Calculated properties

BiNiO3 (bismuth nickel oxide) in R3 was studied in r²SCAN+U, where its bulk modulus equals 137 GPa.
Within r2SCAN, AgPd4O5 (silver palladium oxide) in P42/m is found to have a bulk modulus of 157 GPa.
TiTa3N4 (titanium tantalum nitride) in Pm-3m was studied in r2SCAN, where its bulk modulus equals 341 GPa.
Within r²SCAN+rVV10, Sn8Si4TeSe5S10 in P1 is found to have a bulk modulus of 19 GPa.
Na2CaTe (sodium calcium telluride) in I4/mmm was studied in r²SCAN+rVV10, where its bulk modulus equals 17 GPa.
ScAsS3 in Pnma was studied in r2SCAN, where its bulk modulus equals 67 GPa.
Zr3Ti2TaO in Fd-3m was studied in r2SCAN, where its bulk modulus equals 141 GPa.
FeNiB2 in I41md was studied in r2SCAN, where its bulk modulus equals 244 GPa.